Simulation summary

Al2B3P4As (R3m) | OFR2 | hole mass (harmonic mean over directions) 0.405 m_e
Ta2Cr2O11 (R-3m), atomically thin sheet, 2 layers | r2SCAN+rVV10 (remark: doubtful) | hole mass (harmonic mean over directions) 1.474 m_e
SrAu2SiSe4 (I222) | r2SCAN+D4 | hole mass (harmonic mean over directions) 0.482 m_e
Sr2LaSc3Sn2O12 (R3) | HLE16 | hole mass (harmonic mean over directions) 2.721 m_e
LiCuAg2Cl4 (I-42m) | SOGGA | hole mass (harmonic mean over directions) 2.127 m_e | median energy of the optical transitions 7.868 eV | energy of mixing from LiAg3Cl4 and LiCu3Cl4 in the I-42m structure 3.432 meV/atom
Al2TeSeS3 (Cm) | r2SCAN+D3(BJ) | hole mass (harmonic mean over directions) 0.374 m_e
Li2BaSiSSe3 (Cm) | LDA | hole mass (harmonic mean over directions) 0.679 m_e
SnSSe (C2/c), sheet, 3 layers | rVV10 | hole mass (harmonic mean over directions) 2.165 m_e
Mg3La3Cu3As5P (P31m) | AM05 | hole mass (harmonic mean over directions) 0.331 m_e
Ca3GeN3 (R-3) | r²SCAN | hole mass (harmonic mean over directions) 1.260 m_e | shear modulus (Hill average) 56.31 GPa | Young's modulus (Hill average) 137.7 GPa | elastic constant C11 165.0 GPa | elastic constant C12 43.32 GPa | elastic constant C13 47.82 GPa
ZrRhAs (F-43m) | r2SCAN+rVV10 | hole mass (harmonic mean over directions) 0.336 m_e
MgAl2Se2S2 (C2) | TM | hole mass (harmonic mean over directions) 1.203 m_e | energy of mixing from MgAl2Se4 and MgAl2S4 in the I-42m structure 2.449 meV/atom
ordered Hg0.6Zn0.4Te (I-4m2) | r²SCAN (remark: doubtful: the gap is so narrow that the bands may be inverted) | hole mass (harmonic mean over directions) 0.060 m_e
NaCuC2 (P4/mmm) | HLE17 | hole mass (harmonic mean over directions) 2.110 m_e
ordered Cd0.25Mg0.5Zn0.25Te (Pmm2) | mTASK | hole mass (harmonic mean over directions) 0.407 m_e
Ba3SiS3O2 (Cmm2) | r²SCAN (remark: doubtful) | hole mass (harmonic mean over directions) 0.691 m_e
Ba2SrV2O8 (R-3m) | WC | hole mass (harmonic mean over directions) 2.362 m_e
HfTeSe4 (C2/m), sheet, 3 layers | rVV10 | hole mass (harmonic mean over directions) 0.169 m_e
Cu3VSSe3 (R3m) | r²SCAN | hole mass (harmonic mean over directions) 0.597 m_e | shear modulus (Hill average) 24.83 GPa | Young's modulus (Hill average) 62.16 GPa | elastic constant C11 75.42 GPa | elastic constant C12 24.64 GPa | elastic constant C13 27.09 GPa
CoTeBr (C2/m) | r²SCAN (remark: doubtful) | hole mass (harmonic mean over directions) 1.580 m_e
ordered Hf0.5Zr0.5SnS4 (C2/m) | GGA-PBEsol | hole mass (harmonic mean over directions) 0.341 m_e | energy of mixing from ZrSnS4 and HfSnS4 in the Imma structure 0.137 meV/atom
ordered Mg2Sn0.5Ge0.5O4 (F-43m) | PBEsol+D3(BJ) | hole mass (harmonic mean over directions) 0.820 m_e
ordered Cd0.2Zn0.8S0.4Se0.6 (Imm2) | r2SCAN+D3(BJ)-ATM | hole mass (harmonic mean over directions) 0.354 m_e
2H-stannic sulfide | r2SCAN+D3(BJ) (remark: doubtful) | hole mass (harmonic mean over directions) 1.068 m_e
MgPbSSe (P-6m2) | r²SCAN | hole mass (harmonic mean over directions) 0.345 m_e
Sr2YSbO6 (R-3) | vdW-DF2 | hole mass (harmonic mean over directions) 3.506 m_e
ordered WSe0.5S0.25Te1.25 (Cm) | rev-vdW-DF2 | hole mass (harmonic mean over directions) 1.647 m_e | energy of mixing from W4Se3Te5 and W4S3Te5 in the Cm structure 1.538 meV/atom
Cs2Li2TiSe4 (C222) | r²SCAN | hole mass (harmonic mean over directions) 1.055 m_e | median energy of the optical transitions 5.914 eV
MgLaInSiO6 (I-4) | GGA-PBEsol (remark: doubtful) | hole mass (harmonic mean over directions) 3.338 m_e
ordered SrPb2Te1.5Se1.5 (C2/m) | HISS | hole mass (harmonic mean over directions) 0.235 m_e | energy of mixing from SrPb2Te3 and SrPb2Se3 in the P-3m1 structure 23.61 meV/atom
ordered IrAsTe0.25Se0.75 (R3) | GGA-PBEsol | hole mass (harmonic mean over directions) 0.422 m_e | shear modulus (Hill average) 101.9 GPa | Young's modulus (Hill average) 254.6 GPa | highest zone-centre vibration of the computed cell 274.7 cm⁻¹ | median energy of the optical transitions 3.570 eV | energy of mixing from IrAsTe and IrAsSe in the P213 structure 20.52 meV/atom
AgS2TaO7 (Cmcm) | rev-vdW-DF2 | hole mass (harmonic mean over directions) 3.653 m_e